Calculated properties

gaseous Ir(chd), name: (1,3-cyclohexadiene)iridium; ωB97M-V//ωB97X-D3(BJ) (remark: not checked against measurements); IE_v 6.11 eV; adiabatic IE 5.97 eV; E(neutral) − E(anion) with both at the neutral equilibrium geometry 0.49 eV; adiabatic electron affinity (AEA) 0.69 eV; anion vertical electron detachment energy (VEDE) 0.77 eV
gaseous NI3, name: nitrogen triiodide; B2GP-PLYP-D3(BJ)//ωB97X-D3(BJ); IE_v 8.68 eV